Calculated properties

With DFT-r2SCAN, we obtain for tetragonal SrMgZrPt2 (I-4m2) an abs(C_Q) for Mg of 4.64 MHz, a frequency of the uppermost Mg NQR line of 1.39 MHz, a zz component of the Zr electric-field-gradient tensor in its principal axis system of 4.74 ×10²¹ V/m², an electric field gradient asymmetry η at the zirconium nucleus of 0.00, an abs(C_Q) for Zr of 20.2 MHz and a frequency of the uppermost Zr NQR line of 6.06 MHz. Calculations on monoclinic Tl2Ac2HfS6 (C2/m) with r2SCAN+rVV10 shifted to the HSE06 gap yield a refractive index in the long-wavelength limit of 2.46, an optical dielectric constant of 6.08, a refractive index at 589 nm of 2.65, a long-wavelength Δn of 0.057, a birefringence (λ = 589 nm) of 0.108 and a direct absorption onset at α = 1 μm⁻¹ of 2.97 eV. With DFT-r2SCAN, we obtain for PdUSe3 (Pnma) an average Bader volume per Pd atom of 17.7 Å3, an average Bader volume per U atom of 20.2 Å3 and an average Bader volume per Se atom of 25.1 Å3. With DFT-r2SCAN, we obtain for trigonal Hf3TiAs4 (P3m1) a Hf 5d contribution to N(E_F) in states per eV per Hf atom of 0.48, a Ti 3d contribution to N(E_F) in states per eV per Ti atom of 0.99, an As 4s contribution to N(E_F) in states per eV per As atom of 0.004 and an As 4p contribution to N(E_F) in states per eV per As atom of 0.047. With DFT-HSE06, we obtain for monoclinic KAc2TaO6 (C2/m) a calculated bandgap energy of 5.25 eV. Calculations on tetragonal Ca2NbPt3Ge4 (P-4m2) with DFT-r2SCAN yield a 4d-projected electron count per Nb site in the occupied bands of 4.4, an occupied Nb 4d band centre relative to E_F of -2.20 eV, a 5d-projected electron count per Pt site in the occupied bands of 9.0, an occupied Pt 5d band centre relative to E_F of -3.89 eV, a 4s-projected electron count per Ge site in the occupied bands of 1.5 and an occupied Ge 4s band centre relative to E_F of -8.98 eV. With r2SCAN+rVV10, we obtain for monoclinic C5H8IN3 (P21/c) a distance between the nearest hydrogen and nitrogen atoms of 1.02 Å, a distance between the nearest carbon and hydrogen atoms of 1.08 Å, a distance between the nearest carbon and nitrogen atoms of 1.33 Å and a distance between the nearest hydrogen and iodine atoms of 2.66 Å. Calculations on Ti7Al (Fm-3m) with DFT-r2SCAN yield an interband ε_2 at 3 eV of 16 and an interband ε_2 at 5 eV of 7.9. With r2SCAN+rVV10, we obtain for orthorhombic Ag3HfCl8 (C222) a net spin moment μ_S from a spin-orbit calculation of 0.35 μB per formula unit. Calculations on monoclinic Fe2VTe4 (C2/m) with DFT-r2SCAN yield a Drude plasma frequency of 1.45 eV, a root mean square (RMS) electron velocity on the Fermi surface of 2.05 ×10⁵ m/s, an interconnect figure of merit ρλ of 54.4 ×10⁻¹⁶ Ω m², a min. plasma freq. of 0.43 eV, a maximum plasma energy ħω_p of 1.95 eV and a ρ × λ (best axis) of 35.7 ×10⁻¹⁶ Ω m². Calculations on C5H5NICl (P-1) with DFT-HSE06 yield a calculated direct band gap of 2.95 eV, a calculated band-gap energy (incl. SOC) of 2.68 eV and a calculated SOC-corrected minimum direct gap of 2.70 eV. With DFT-r2SCAN, we obtain for Fe2Rh3Zn (P4/mmm) (remark: metallic, and in good metals electrons carry most of the heat) a K/G of 2.06, a longitudinal elastic wave velocity (v_l) of 5.87 km/s, a shear wave velocity of 3.18 km/s, an average sound speed v_avg of 3.55 km/s, a θ_Debye of 445 K and a lower limit of lattice thermal conductivity of 1.2 W m⁻¹ K⁻¹.